formula & symmetry & method & result \\
\hline
KNa₄Ag₃F₁₂ & Im3̄ & DFT-r2SCAN & atomic volume 14.0 Å3/atom \\
CuAg₈Ga₂ & C2/m & DFT-r2SCAN & mean Bader charge on copper atoms 0.12 e; mean Bader charge on silver atoms -0.08 e; mean Bader charge on gallium atoms 0.25 e \\
Cu2Al & P-3m1 & DFT-r2SCAN & perceptual lightness L* 75; CIELAB red-green coordinate a* -5; CIELAB b* -7; CIELAB chroma C* 8 \\
antiperovskite Sr3SbN & Pm-3m & r2SCAN+rVV10 & density-of-states mass of conduction electrons 0.50 m₀; conduction band effective density of states Nc at 300 K 8.8e+18 cm^-3; spacing of the two lowest CBs 0.00 eV; effective mass (holes) 0.45 m₀; hole DOS effective mass 0.83 m₀; VB effective density of states at 300 K 1.9e+19 cm^-3 \\